DFT results

formula, space group, theory, result
Hf3TaFe8, R3m, r2SCAN, mean Bader basin volume (Hf) 14.0 Å³; mean Bader basin volume (Ta) 16.7 Å³; mean Bader basin volume (Fe) 14.0 Å³
monoclinic C9H6CoN8O2, #5, r2SCAN+rVV10, mean Bader basin volume (Co) 9.0 Å³; mean Bader basin volume (C) 8.4 Å³; mean Bader basin volume (O) 14.6 Å³; mean Bader basin volume (N) 15.6 Å³; mean Bader basin volume (H) 5.1 Å³
BaAu2In, Pnma, r2SCAN, mean Bader basin volume (Ba) 27.0 Å³; mean Bader basin volume (Au) 28.9 Å³; mean Bader basin volume (In) 22.8 Å³
monoclinic Ge2N2Sr3, #11, r2SCAN, mean Bader basin volume (Sr) 19.7 Å³; mean Bader basin volume (Ge) 30.0 Å³; mean Bader basin volume (N) 18.6 Å³
orthorhombic Ag9InLa2Mg2, #21, r2SCAN, mean Bader basin volume (La) 22.7 Å³; mean Bader basin volume (Mg) 6.6 Å³; mean Bader basin volume (Ag) 23.1 Å³; mean Bader basin volume (In) 23.1 Å³
tetragonal Ba2In3Sn4Zn, #115, r2SCAN, mean Bader basin volume (Ba) 30.3 Å³; mean Bader basin volume (Zn) 23.0 Å³; mean Bader basin volume (In) 28.0 Å³; mean Bader basin volume (Sn) 34.0 Å³
CsCaPS4, P21/m, r2SCAN+rVV10, mean Bader basin volume (Cs) 37.9 Å³; mean Bader basin volume (Ca) 13.7 Å³; mean Bader basin volume (P) 9.8 Å³; mean Bader basin volume (S) 31.4 Å³
BaCaGa4, Imm2, r2SCAN, mean Bader basin volume (Ba) 26.6 Å³; mean Bader basin volume (Ca) 15.6 Å³; mean Bader basin volume (Ga) 24.9 Å³
monoclinic Ag5GeTe6, #12, r2SCAN+rVV10, mean Bader basin volume (Ag) 19.6 Å³; mean Bader basin volume (Ge) 18.2 Å³; mean Bader basin volume (Te) 29.6 Å³
Ca2NiCuP2, P-6m2, r2SCAN, mean Bader basin volume (Ca) 13.2 Å³; mean Bader basin volume (Ni) 16.6 Å³; mean Bader basin volume (Cu) 16.1 Å³; mean Bader basin volume (P) 24.6 Å³
orthorhombic GeRbSnTe3, #63, r2SCAN+rVV10, mean Bader basin volume (Rb) 29.4 Å³; mean Bader basin volume (Sn) 26.2 Å³; mean Bader basin volume (Ge) 21.7 Å³; mean Bader basin volume (Te) 45.7 Å³
monoclinic Ag3MgSr3, #12, r2SCAN, mean Bader basin volume (Sr) 23.8 Å³; mean Bader basin volume (Mg) 13.4 Å³; mean Bader basin volume (Ag) 42.7 Å³
NiCu5Ge2, Pbam, r2SCAN, mean Bader basin volume (Ni) 11.5 Å³; mean Bader basin volume (Cu) 11.3 Å³; mean Bader basin volume (Ge) 14.4 Å³
tetragonal NiPd6V, #123, r2SCAN, mean Bader basin volume (V) 9.9 Å³; mean Bader basin volume (Ni) 11.4 Å³; mean Bader basin volume (Pd) 15.5 Å³
cubic HfMn4Sc, #216, r2SCAN, mean Bader basin volume (Sc) 11.2 Å³; mean Bader basin volume (Hf) 16.9 Å³; mean Bader basin volume (Mn) 17.0 Å³
Bi6SbO12, R-3, r2SCAN, mean Bader basin volume (Bi) 18.2 Å³; mean Bader basin volume (Sb) 9.2 Å³; mean Bader basin volume (O) 14.3 Å³
tetragonal Ga2IrRuSr, #119, r2SCAN, mean Bader basin volume (Sr) 17.9 Å³; mean Bader basin volume (Ru) 20.7 Å³; mean Bader basin volume (Ir) 23.9 Å³; mean Bader basin volume (Ga) 16.8 Å³
orthorhombic Al2Mg4Y, #65, r2SCAN, mean Bader basin volume (Y) 19.2 Å³; mean Bader basin volume (Mg) 12.7 Å³; mean Bader basin volume (Al) 41.1 Å³
tetragonal NbRu5Si4, #123, r2SCAN, mean Bader basin volume (Nb) 13.7 Å³; mean Bader basin volume (Ru) 15.7 Å³; mean Bader basin volume (Si) 9.5 Å³
Hf4SnGeN2, P-6m2, r2SCAN, mean Bader basin volume (Hf) 13.7 Å³; mean Bader basin volume (Sn) 25.8 Å³; mean Bader basin volume (Ge) 22.3 Å³; mean Bader basin volume (N) 12.1 Å³
tetragonal Ga3La2Rh4Sc, #115, r2SCAN, mean Bader basin volume (La) 21.8 Å³; mean Bader basin volume (Sc) 11.5 Å³; mean Bader basin volume (Rh) 22.8 Å³; mean Bader basin volume (Ga) 16.0 Å³
K3PtP2, C2/c, r2SCAN+rVV10, mean Bader basin volume (K) 23.1 Å³; mean Bader basin volume (Pt) 39.2 Å³; mean Bader basin volume (P) 30.8 Å³
rhombohedral K2NiO6Te, #146, r2SCAN+U, mean Bader basin volume (K) 17.9 Å³; mean Bader basin volume (Ni) 7.0 Å³; mean Bader basin volume (Te) 8.9 Å³; mean Bader basin volume (O) 14.4 Å³
rhombohedral As2ScY, #166, r2SCAN, mean Bader basin volume (Y) 15.3 Å³; mean Bader basin volume (Sc) 11.3 Å³; mean Bader basin volume (As) 31.8 Å³